Calculated properties

[RPBE-D3//r2SCAN+rVV10] EtI adsorbed on α-cristobalite SiO2(101) with 4.9 single silanols per nm², associative (non-dissociative) adsorption at 0.61 nm⁻² (remark: the same calculation in r2SCAN+rVV10 missed its lab check): adsorption energy (negative if bound) = -0.47 eV
[rev-vdW-DF2//r2SCAN+rVV10] NH2 adsorption on Si(100)-2×1 with a single F on each atom of every dimer, associative (non-dissociative) adsorption at 0.85 nm⁻² (remark: not checked against measurements; at best metastable, as a reacted form is lower in r2SCAN+rVV10; a bond of the surface opens): adsorption energy (negative if bound) = -2.50 eV